## (001)-oriented polar orthorhombic ZrO₂ (space group Pca2_1) between short-circuited (111)-oriented rhodium electrodes, sharp-interface monodomain model, 8 cation planes, fcc Rh strained to the film's in-plane cell, cubic fluorite reference for P
r2SCAN+rVV10 results
remark: the same calculation in HSE06 missed its lab check
electron barrier (interface that the polarization points away from): 2.04 eV
electron barrier (interface that the polarization points toward): 2.41 eV
hole barrier (interface that the polarization points away from): 2.37 eV
hole barrier (interface that the polarization points toward): 2.00 eV

## a shorted capacitor of wurtzite Al0.67Sc0.33N (0001) between Pt(111) electrodes, 8 cation planes thick, ordered alloy with zigzag chains of the rarer cation, fcc Pt strained to fit the film, abrupt single-domain model, with Al in place of all the outermost cations at its top interface, polarized away from the top interface
PBEsol with a finer k-mesh on r2SCAN+rVV10 geometries results
remark: the same calculation in HSE06 missed its lab check
electron barrier (interface that the polarization points away from): 1.62 eV
electron barrier (interface that the polarization points toward): 1.82 eV
hole barrier (interface that the polarization points away from): 1.21 eV
hole barrier (interface that the polarization points toward): 1.00 eV

## wurtzite-type AlN(0001) capacitor with N-terminated NbN(111) electrodes at zero bias, single-domain film of 8 cation layers, sharp interfaces, rocksalt NbN electrodes strained to the film lattice
PBEsol in Quantum ESPRESSO on r2SCAN+rVV10 geometries results
remark: the same calculation in HSE06 missed its lab check; an electrode reconstructed
electron barrier (interface that the polarization points away from): 3.63 eV
electron barrier (interface that the polarization points toward): 2.79 eV
hole barrier (interface that the polarization points away from): 0.54 eV
hole barrier (interface that the polarization points toward): 1.38 eV

## a shorted capacitor of polar (Pca21) ZrO2 (001) between WSi2(110) electrodes, 8 cation planes thick, tetragonal WSi2 strained to fit the film, abrupt single-domain model, polarization counted from cubic fluorite
HSE06 band edges on the r2SCAN+rVV10 line-up results
remark: this method missed its lab check; the electrode is strained by up to 7.2%
electron barrier (interface that the polarization points away from): 1.78 eV
electron barrier (interface that the polarization points toward): 2.46 eV
hole barrier (interface that the polarization points away from): 3.79 eV
hole barrier (interface that the polarization points toward): 3.11 eV

## a shorted capacitor of polar (Pca21) Hf0.5Zr0.5O2 (001) between Au(111) electrodes, 8 cation planes thick, ordered alloy, fcc Au strained to fit the film, abrupt single-domain model, polarization counted from cubic fluorite
r2SCAN+rVV10 results
remark: the same calculation in HSE06 missed its lab check; an electrode reconstructed
electron barrier (interface that the polarization points away from): 2.88 eV
electron barrier (interface that the polarization points toward): 2.86 eV
hole barrier (interface that the polarization points away from): 1.79 eV
hole barrier (interface that the polarization points toward): 1.81 eV

## wurtzite-type Al₀.₆₇Sc₀.₃₃N(0001) capacitor with Ti-terminated TiN(111) electrodes at zero bias, 8 cation planes thick, ordered alloy with zigzag chains of the rarer cation, rock-salt TiN strained to fit the film, abrupt single-domain model, with 1 N added for each outermost cation at its top interface, polarized toward the top interface
TASK on r2SCAN+rVV10 geometries results
remark: the same calculation in HSE06 missed its lab check; the electrode is strained by up to 5.6%
electron barrier (interface that the polarization points away from): 0.91 eV
electron barrier (interface that the polarization points toward): 2.46 eV
hole barrier (interface that the polarization points away from): 3.11 eV
hole barrier (interface that the polarization points toward): 1.56 eV

## Al(111)/wz-Al₀.₆₇Sc₀.₃₃N(0001)/Al(111) heterostructure under short-circuit conditions, 8 cation planes thick, ordered alloy with zigzag chains of the rarer cation, fcc Al strained to fit the film, abrupt single-domain model, with 1 N added for each outermost cation at its top interface, polarized away from the top interface
HSE06 band edges on the r2SCAN+rVV10 line-up results
remark: this method missed its lab check; an electrode reconstructed
electron barrier (interface that the polarization points away from): 1.86 eV
electron barrier (interface that the polarization points toward): 1.36 eV
hole barrier (interface that the polarization points away from): 2.20 eV
hole barrier (interface that the polarization points toward): 2.69 eV

## wurtzite-type AlN(0001) capacitor with Ti-terminated TiN(111) electrodes at zero bias, single-domain film of 8 cation layers, sharp interfaces, rocksalt TiN electrodes strained to the film lattice
r2SCAN+rVV10 results
remark: the same calculation in HSE06 missed its lab check; sensitive to spin
electron barrier (interface that the polarization points away from): 2.12 eV
electron barrier (interface that the polarization points toward): 2.49 eV
hole barrier (interface that the polarization points away from): 2.82 eV
hole barrier (interface that the polarization points toward): 2.45 eV

## a shorted capacitor of polar (Pca21) Hf0.5Zr0.5O2 (111) between Ru(0001) electrodes, 6 cation planes thick, ordered alloy, hcp Ru strained to fit the film, abrupt single-domain model, polarization counted from cubic fluorite, with 1 O removed for each outermost cation at its top interface, polarized toward the top interface
TASK on r2SCAN+rVV10 geometries results
remark: the same calculation in HSE06 missed its lab check
electron barrier (interface that the polarization points away from): 2.07 eV
electron barrier (interface that the polarization points toward): 1.66 eV
hole barrier (interface that the polarization points away from): 3.23 eV
hole barrier (interface that the polarization points toward): 3.65 eV

## FE HfO₂(111) (Pca2_1) between (111)-oriented iridium plates with no voltage across them, sharp-interface monodomain model, 6 cation planes, fcc Ir strained to the film's in-plane cell, cubic fluorite reference for P
HSE06 band edges on the r2SCAN+rVV10 line-up results
remark: this method missed its lab check
electron barrier (interface that the polarization points away from): 2.87 eV
electron barrier (interface that the polarization points toward): 3.01 eV
hole barrier (interface that the polarization points away from): 3.23 eV
hole barrier (interface that the polarization points toward): 3.09 eV

## (001)-oriented polar orthorhombic Hf₀.₅Zr₀.₅O₂ (space group Pca2_1) between short-circuited titanium-terminated TiN(111) electrodes, cation-ordered alloy, 8 cation planes thick, rocksalt TiN coherently strained to the film, sharp interfaces, no domain walls, P with respect to cubic fluorite, fluorine excess of 1/2 per outermost cation at the upper interface, P away from that interface
RPBE on r2SCAN+rVV10 geometries results
remark: the same calculation in HSE06 missed its lab check
electron barrier (interface that the polarization points away from): 0.49 eV
electron barrier (interface that the polarization points toward): 0.47 eV
hole barrier (interface that the polarization points away from): 3.64 eV
hole barrier (interface that the polarization points toward): 3.66 eV

## SrRuO₃/t-PbTiO₃ (P4mm)/SrRuO₃ (001) junction with RuO₂-terminated electrodes at zero bias (short circuit), 17 cation planes thick, ending in PbO, cubic perovskite SrRuO3 strained to fit the film, abrupt single-domain model, with Sr in place of all the outermost cations at its top interface, polarized away from the top interface
RPBE on r2SCAN+rVV10 geometries results
remark: the same calculation in HSE06 missed its lab check; sensitive to spin; a band edge is near the Fermi level in r2SCAN+rVV10, so carriers may spill into the film
electron barrier (interface that the polarization points away from): 1.38 eV
electron barrier (interface that the polarization points toward): 0.04 eV
hole barrier (interface that the polarization points away from): 0.31 eV
hole barrier (interface that the polarization points toward): 1.65 eV

## a shorted capacitor of wurtzite GaN (0001) between Mo(110) electrodes, 8 cation planes thick, bcc Mo strained to fit the film, abrupt single-domain model
r2SCAN+rVV10 results
remark: the same calculation in HSE06 missed its lab check; a band edge is near the Fermi level in r2SCAN+rVV10, so carriers may spill into the film; in GaN, electron barriers came out too high and hole barriers too low
electron barrier (interface that the polarization points away from): 0.21 eV
electron barrier (interface that the polarization points toward): 1.36 eV
hole barrier (interface that the polarization points away from): 2.09 eV
hole barrier (interface that the polarization points toward): 0.94 eV

## a shorted capacitor of tetragonal (P4mm) BaTiO3 (001) between Ni-ended NiAl(001) electrodes, 16 cation planes thick, ending in TiO2 below and BaO above, CsCl-type NiAl strained to fit the film, abrupt single-domain model, polarized toward the top interface
LDA on r2SCAN+rVV10 geometries results
remark: the same calculation in HSE06 missed its lab check; a band edge is near the Fermi level in r2SCAN+rVV10, so carriers may spill into the film
electron barrier (interface that the polarization points away from): 0.15 eV
electron barrier (interface that the polarization points toward): 0.09 eV
hole barrier (interface that the polarization points away from): 1.62 eV
hole barrier (interface that the polarization points toward): 1.69 eV

## shorted PbTiO₃-based FeCAP (P4mm phase, (001) orientation) with Pt(001) electrodes, 17 cation planes thick, ending in PbO, fcc Pt strained to fit the film, abrupt single-domain model, with Sr in place of all the outermost cations at its top interface, polarized toward the top interface
HSE06 band edges on the r2SCAN+rVV10 line-up results
remark: this method missed its lab check; carriers spilled into the film in r2SCAN+rVV10, so barriers and fields reflect a pinned band edge, not the interface
electron barrier (interface that the polarization points away from): 1.60 eV
electron barrier (interface that the polarization points toward): 0.16 eV
hole barrier (interface that the polarization points away from): 1.27 eV
hole barrier (interface that the polarization points toward): 2.71 eV

## short-circuited WN(0001)/AlN(0001)/WN(0001) capacitor with a wurtzite film and W-terminated electrodes, film thickness 8 cation planes, NiAs-structured WN strained in-plane to match the film, atomically sharp interfaces, single-domain state
RPBE on r2SCAN+rVV10 geometries results
remark: the same calculation in HSE06 missed its lab check
electron barrier (interface that the polarization points away from): 1.94 eV
electron barrier (interface that the polarization points toward): 2.68 eV
hole barrier (interface that the polarization points away from): 2.42 eV
hole barrier (interface that the polarization points toward): 1.68 eV

## FE Hf₀.₅Zr₀.₅O₂(111) (Pca2_1) between (111)-oriented chromium plates with no voltage across them, t_FE = 6 cation layers, cation-ordered, Cr (bcc) strained to the FE, abrupt interfaces, single domain, P referenced to Fm-3m fluorite
PBEsol with a finer k-mesh on r2SCAN+rVV10 geometries results
remark: the same calculation in HSE06 missed its lab check; the electrode is strained by up to 6.0%; sensitive to spin
electron barrier (interface that the polarization points away from): 0.89 eV
electron barrier (interface that the polarization points toward): 1.25 eV
hole barrier (interface that the polarization points away from): 3.14 eV
hole barrier (interface that the polarization points toward): 2.78 eV

## a shorted capacitor of wurtzite AlN (0001) between C-ended TiC(111) electrodes, 8 cation planes thick, rock-salt TiC strained to fit the film, abrupt single-domain model
TASK on r2SCAN+rVV10 geometries results
remark: the same calculation in HSE06 missed its lab check
electron barrier (interface that the polarization points away from): 2.01 eV
electron barrier (interface that the polarization points toward): 5.05 eV
hole barrier (interface that the polarization points away from): 4.06 eV
hole barrier (interface that the polarization points toward): 1.02 eV

## (001)-oriented polar orthorhombic ZrO₂ (space group Pca2_1) between short-circuited (110)-oriented molybdenum electrodes, 6 cation layers thick, bcc Mo strained to match the film, single domain with abrupt interfaces, polarization relative to cubic fluorite
RPBE on r2SCAN+rVV10 geometries results
remark: the same calculation in HSE06 missed its lab check; the film is so thin that its interfaces distort its middle
electron barrier (interface that the polarization points away from): 1.23 eV
electron barrier (interface that the polarization points toward): 1.14 eV
hole barrier (interface that the polarization points away from): 2.75 eV
hole barrier (interface that the polarization points toward): 2.85 eV

## a shorted capacitor of tetragonal (P4mm) BaTiO3 (001) between VN(001) electrodes, 17 cation planes thick, ending in TiO2, rock-salt VN strained to fit the film, abrupt single-domain model
PBEsol on r2SCAN+rVV10 geometries results
remark: the same calculation in HSE06 missed its lab check; carriers spilled into the film in r2SCAN+rVV10, so barriers and fields reflect a pinned band edge, not the interface
electron barrier (interface that the polarization points away from): -0.13 eV
electron barrier (interface that the polarization points toward): -0.23 eV
hole barrier (interface that the polarization points away from): 1.95 eV
hole barrier (interface that the polarization points toward): 2.05 eV

## a shorted capacitor of tetragonal (P4mm) BaTiO3 (001) between RuO2-ended SrRuO3(001) electrodes, 13 cation planes thick, ending in BaO, cubic perovskite SrRuO3 strained to fit the film, abrupt single-domain model
LDA on r2SCAN+rVV10 geometries results
remark: the same calculation in HSE06 missed its lab check; sensitive to spin; a band edge may be pinned at the Fermi level
electron barrier (interface that the polarization points away from): 0.65 eV
electron barrier (interface that the polarization points toward): 0.15 eV
hole barrier (interface that the polarization points away from): 1.09 eV
hole barrier (interface that the polarization points toward): 1.60 eV

## shorted capacitor of wurtzite Al0.67Sc0.33N (0001) on Pt(111) and under Ti-ended TiN(111), 8 cation planes thick, ordered alloy with zigzag chains of the rarer cation, fcc Pt and rock-salt TiN strained to fit the film, abrupt single-domain model, polarized away from the top interface
RPBE on r2SCAN+rVV10 geometries results
remark: the same calculation in HSE06 missed its lab check; the top electrode is strained by up to 5.6%
electron barrier (interface that the polarization points away from): 0.61 eV
electron barrier (interface that the polarization points toward): 2.03 eV
hole barrier (interface that the polarization points away from): 2.47 eV
hole barrier (interface that the polarization points toward): 1.05 eV

## shorted KNbO₃-based FeCAP (P4mm phase, (001) orientation) with Pd(001) electrodes, 16 cation planes from NbO₂ at the bottom to KO at the top, Pd (fcc) strained to the film's in-plane cell, sharp-interface monodomain model, P directed bottom to top after flipping spontaneously
spin-polarized r2SCAN+rVV10 on geometries relaxed without spin results
remark: the same calculation in HSE06 missed its lab check; carriers spilled into the film in r2SCAN+rVV10, so barriers and fields reflect a pinned band edge, not the interface
electron barrier (interface that the polarization points away from): -0.05 eV
electron barrier (interface that the polarization points toward): 0.46 eV
hole barrier (interface that the polarization points away from): 2.04 eV
hole barrier (interface that the polarization points toward): 1.52 eV

## Ag(110)/wz-AlN(0001)/Ag(110) heterostructure under short-circuit conditions, ferroelectric: 8 cation layers, single domain, electrodes: FCC Ag strained to the ferroelectric, interfaces: abrupt
PBEsol on r2SCAN+rVV10 geometries results
remark: the same calculation in HSE06 missed its lab check; the electrode is strained by up to 7.0%; an electrode reconstructed
electron barrier (interface that the polarization points away from): 3.39 eV
electron barrier (interface that the polarization points toward): 2.11 eV
hole barrier (interface that the polarization points away from): 0.80 eV
hole barrier (interface that the polarization points toward): 2.07 eV

## FE ZrO₂(111) (Pca2_1) between (111)-oriented aluminum plates with no voltage across them, sharp-interface monodomain model, 6 cation planes, fcc Al strained to the film's in-plane cell, cubic fluorite reference for P
LDA on r2SCAN+rVV10 geometries results
remark: the same calculation in HSE06 missed its lab check
electron barrier (interface that the polarization points away from): 0.62 eV
electron barrier (interface that the polarization points toward): 0.74 eV
hole barrier (interface that the polarization points away from): 3.18 eV
hole barrier (interface that the polarization points toward): 3.06 eV

## wurtzite-type Al₀.₆₇Sc₀.₃₃N(0001) capacitor with N-terminated NbN(111) electrodes at zero bias, 8 cation planes in the film, cation-ordered with zigzag chains of the minority species, lattice mismatch taken up by straining the rock-salt NbN, sharp-interface monodomain model
HSE06 band edges on the r2SCAN+rVV10 line-up results
remark: this method missed its lab check; the electrode is strained by up to 5.0%; an electrode reconstructed
electron barrier (interface that the polarization points away from): 1.97 eV
electron barrier (interface that the polarization points toward): 1.87 eV
hole barrier (interface that the polarization points away from): 2.28 eV
hole barrier (interface that the polarization points toward): 2.38 eV

## a shorted capacitor of wurtzite Zn0.67Mg0.33O (0001) between Al(111) electrodes, 8 cation planes thick, ordered alloy with zigzag chains of the rarer cation, fcc Al strained to fit the film, single domain
HSE06 band edges on the r2SCAN+rVV10 line-up results
remark: this method missed its lab check; an electrode reconstructed; an interface reacted; carriers spilled into the film in r2SCAN+rVV10, so barriers and fields reflect a pinned band edge, not the interface
electron barrier (interface that the polarization points away from): 0.09 eV
electron barrier (interface that the polarization points toward): 0.08 eV
hole barrier (interface that the polarization points away from): 3.35 eV
hole barrier (interface that the polarization points toward): 3.36 eV

## (001)-oriented polar orthorhombic ZrO₂ (space group Pca2_1) between short-circuited boron-terminated ZrB₂(0001) electrodes, single-domain slab with 8 cation planes, ZrB₂ in the AlB₂ structure strained to fit it, atomically abrupt interfaces, polarization measured from the cubic fluorite structure
LDA on r2SCAN+rVV10 geometries results
remark: the same calculation in HSE06 missed its lab check
electron barrier (interface that the polarization points away from): 1.42 eV
electron barrier (interface that the polarization points toward): 1.53 eV
hole barrier (interface that the polarization points away from): 2.43 eV
hole barrier (interface that the polarization points toward): 2.32 eV

## shorted BaTiO₃-based FeCAP (P4mm phase, (001) orientation) with Ir(001) electrodes, 17 cation planes thick, ending in BaO, fcc Ir strained to fit the film, abrupt single-domain model
HSE06 band edges on the r2SCAN+rVV10 line-up results
remark: this method missed its lab check; carriers spilled into the film in r2SCAN+rVV10, so barriers and fields reflect a pinned band edge, not the interface
electron barrier (interface that the polarization points away from): 0.10 eV
electron barrier (interface that the polarization points toward): 1.19 eV
hole barrier (interface that the polarization points away from): 3.25 eV
hole barrier (interface that the polarization points toward): 2.16 eV

## wurtzite AlN(0001) capacitor with Ti(0001) electrodes under short-circuit boundary conditions, 8 cation planes thick, hcp Ti strained to fit the film, single domain
TASK on r2SCAN+rVV10 geometries results
remark: the same calculation in HSE06 missed its lab check; the electrode is strained by up to 5.9%; an interface reacted
electron barrier (interface that the polarization points away from): 2.82 eV
electron barrier (interface that the polarization points toward): 4.12 eV
hole barrier (interface that the polarization points away from): 3.23 eV
hole barrier (interface that the polarization points toward): 1.92 eV

## (001)-oriented polar orthorhombic Hf₀.₅Zr₀.₅O₂ (space group Pca2_1) between short-circuited (110)-oriented molybdenum electrodes, film: ordered alloy of 8 cation planes, electrodes: bcc Mo strained to the film, interfaces: abrupt, single domain, P reference: cubic fluorite, added F at top interface: 1/2 per outermost cation, P direction: toward top interface
TASK on r2SCAN+rVV10 geometries results
remark: the same calculation in HSE06 missed its lab check
electron barrier (interface that the polarization points away from): 1.98 eV
electron barrier (interface that the polarization points toward): 2.09 eV
hole barrier (interface that the polarization points away from): 3.35 eV
hole barrier (interface that the polarization points toward): 3.23 eV

## (001)-oriented polar orthorhombic HfO₂ (space group Pca2_1) between short-circuited oxygen-terminated IrO₂(100) electrodes, 8 cation planes thick, rutile IrO2 strained to fit the film, abrupt single-domain model, polarization counted from cubic fluorite
PBEsol on r2SCAN+rVV10 geometries results
remark: the same calculation in HSE06 missed its lab check; the electrode is strained by up to 5.1%; the film became distorted at an interface
electron barrier (interface that the polarization points away from): 3.44 eV
electron barrier (interface that the polarization points toward): 1.65 eV
hole barrier (interface that the polarization points away from): 0.91 eV
hole barrier (interface that the polarization points toward): 2.70 eV